First-principles data

We ran DFT-r2SCAN on the orthorhombic Ir1 O16 Ru7(100) surface in Immm and found that its surface formation energy is 1.35 J/m2.